First-principles data

Task: estimate the r²SCAN + transition-state theory with a kT/h prefactor result for an N dangling bond (backed by two Ga and one Al) near the interface of Si3N4 on the polar faces of Al0.25Ga0.75N (0.8 Å into the Al0.25Ga0.75N from interface 2, the N face, (000-1), of Al0.25Ga0.75N against Si3N4, total charge +1, reaction: N-H + H on an anion → bare N + H2) (remark: one path at one site in one model; an end point may not be fully relaxed; the path dips below its start; more than one step, with one saddle converged; a lower spin state wasn't relaxed; not checked against measurements).
Answer: order of magnitude, log10(k/s⁻¹), of the forward rate with zero-point vibrational energy correction at 125 °C -51.7 and order of magnitude, log10(k/s⁻¹), of the forward rate with zero-point vibrational energy correction at 400 °C -25.1

Q: What does RPBE + transition-state theory with a kT/h prefactor give for an O vacancy near the interface of amorphous HfO2 on amorphous InGa3Zn2O8 (2.6 Å into the amorphous InGa3Zn2O8 from interface 2, total charge 0, reaction: the O vacancy + H2 → 2 H on its cations) (remark: one path at one site in one model; the H2 is bound to the site; not checked against measurements)?
A: The order of magnitude, log10(k/s⁻¹), of the forward rate with zero-point vibrational energy correction at 125 °C is 8.7, the order of magnitude, log10(k/s⁻¹), of the forward rate with zero-point vibrational energy correction at 400 °C is 10.7, the log10(k_reverse [s⁻¹]) at 125 °C, incl. ZPE is 1.0 and the log10(k_reverse [s⁻¹]) at 400 °C, incl. ZPE is 6.1.

Q: What does RPBE + transition-state theory with a kT/h prefactor give for oxygen vacancy near the Si4O5N2/Si(001) interface (0.3 Å into the amorphous Si4O5N2 from interface 1, total charge 0, reaction: Si-Si + HCl → Si-Cl + H-Si) (remark: one path at one site in one model; not checked against measurements)?
A: The order of magnitude, log10(k/s⁻¹), of the forward rate with zero-point vibrational energy correction at 125 °C is -10.4, the order of magnitude, log10(k/s⁻¹), of the forward rate with zero-point vibrational energy correction at 400 °C is -0.6, the log10(k_reverse [s⁻¹]) at 125 °C, incl. ZPE is -4.1 and the log10(k_reverse [s⁻¹]) at 400 °C, incl. ZPE is 3.1.

Task: estimate the HSE06 + transition-state theory with a kT/h prefactor result for a regular C-C bond near the interface of SiO2 with the (0001) and (000-1) faces of 4H-SiC (model 4) (1.1 Å into the 4H-SiC from interface 1, the Si face, (0001), of 4H-SiC against SiO2, total charge 0, reaction: C-C + H2 → C-H + H-C) (remark: one path at one site in one model; not checked against measurements).
Answer: order of magnitude, log10(k/s⁻¹), of the forward rate with zero-point vibrational energy correction at 125 °C -33.2, order of magnitude, log10(k/s⁻¹), of the forward rate with zero-point vibrational energy correction at 400 °C -14.1, log10(k_reverse [s⁻¹]) at 125 °C, incl. ZPE -29.5 and log10(k_reverse [s⁻¹]) at 400 °C, incl. ZPE -11.9

Q: What does r²SCAN + transition-state theory with a kT/h prefactor give for a regular O atom near the interface of amorphous Al2O3 on β-Ga2O3(-201) (1.0 Å into the amorphous Al2O3 from interface 2, total charge +1, reaction: O-H → H on another O, sought towards the channel's middle) (remark: one path at one site in one model; not checked against measurements)?
A: The order of magnitude, log10(k/s⁻¹), of the forward rate with zero-point vibrational energy correction at 125 °C is 4.7, the order of magnitude, log10(k/s⁻¹), of the forward rate with zero-point vibrational energy correction at 400 °C is 8.3, the log10(k_reverse [s⁻¹]) at 125 °C, incl. ZPE is 8.3 and the log10(k_reverse [s⁻¹]) at 400 °C, incl. ZPE is 10.4.

Q: What does HSE06 + transition-state theory with a kT/h prefactor give for an N vacancy near the interface of Si3N4 on the polar faces of GaN (3.3 Å into the GaN from interface 2, the N face, (000-1), of GaN against Si3N4, total charge +2, reaction: H in the N vacancy → the vacancy + H on a nearby anion) (remark: one path at one site in one model; a higher saddle may be missing; not checked against measurements)?
A: The order of magnitude, log10(k/s⁻¹), of the forward rate with zero-point vibrational energy correction at 125 °C is -9.3, the order of magnitude, log10(k/s⁻¹), of the forward rate with zero-point vibrational energy correction at 400 °C is 0.0, the log10(k_reverse [s⁻¹]) at 125 °C, incl. ZPE is -15.4 and the log10(k_reverse [s⁻¹]) at 400 °C, incl. ZPE is -3.6.

Q: What does r²SCAN+rVV10 + transition-state theory with a kT/h prefactor give for non-defect Si–Si bond near the interface of Si(001) covered by SiO2 (0.2 Å into the amorphous SiO2 from interface 2, total charge 0, reaction: Si-Si + H2O → Si-OH + H-Si) (remark: one path at one site in one model; the bonds that change differ from those named; an end point may not be fully relaxed; not checked against measurements)?
A: The order of magnitude, log10(k/s⁻¹), of the forward rate with zero-point vibrational energy correction at 125 °C is -13.2, the order of magnitude, log10(k/s⁻¹), of the forward rate with zero-point vibrational energy correction at 400 °C is -2.3, the log10(k_reverse [s⁻¹]) at 125 °C, incl. ZPE is -9.6 and the log10(k_reverse [s⁻¹]) at 400 °C, incl. ZPE is -0.2.

Task: estimate the HSE06 + transition-state theory with a kT/h prefactor result for a V_O defect in the vicinity of the interface between HfO2/SiO2 and Si0.75Ge0.25(001) coherently strained to Si (0.3 Å into the Si0.75Ge0.25 from interface 1, the upper (001) face of Si0.75Ge0.25 against SiO2, total charge 0, reaction: Si-Si + H2O → Si-OH + H-Si) (remark: one path at one site in one model; not checked against measurements).
Answer: order of magnitude, log10(k/s⁻¹), of the forward rate with zero-point vibrational energy correction at 125 °C -26.7, order of magnitude, log10(k/s⁻¹), of the forward rate with zero-point vibrational energy correction at 400 °C -10.3, log10(k_reverse [s⁻¹]) at 125 °C, incl. ZPE -7.7 and log10(k_reverse [s⁻¹]) at 400 °C, incl. ZPE 1.0